Calculations on an F atom (bonded to C; F-C 1.31 Å) of intact adsorbed octafluorocyclobutane on clean β-Si₃N₄(0001) surface (0.67 nm⁻² coverage) with r2SCAN+rVV10 (remark: the surface is metastable, as it has a lower form; at best metastable, as a reacted form is lower) yield a vertical distance above the highest heavy atom of the adsorbate-free surface of 1.8 Å.

With r2SCAN+rVV10, we obtain for a Cl atom (bonded to W, and to 2 Rh of the surface; Cl-W 2.89 Å, Cl-surface Rh 2.43 to 2.45 Å) of intact adsorbed WOCl4 on bare Rh(111) (coverage 1.01 per nm²) (remark: partly dissociated, with a bond stretched by over 18%; at best metastable, as a reacted form is lower) a vertical distance above the highest heavy atom of the adsorbate-free surface of 2.1 Å.

With r2SCAN+rVV10, we obtain for an O atom (in C10H9Co2O4; bonded to C; O-C 1.17 Å; one of 2 alike) of reacted dicobalt hexacarbonyl tert-butylacetylene (split into C10H9Co2O4 (on Ir), 2 × CO (on Ir) and H (on Ir)) on bare Ir(111) (coverage 0.63 per nm²) (remark: other products may be lower) a vertical distance above the highest heavy atom of the adsorbate-free surface of 2.9 Å.